| Crystal | Space group | Case | Theory | Mean separation of the defect's aluminum atom from 4 neighbouring oxygen atoms [Å] |
|---|---|---|---|---|
| hexagonal La2O3 | P-3m1 | Al on La's site next to Zr on La's site, charge +1, C1 but nearly Cs symmetry | PBEsol at r2SCAN's lattice | 1.810 |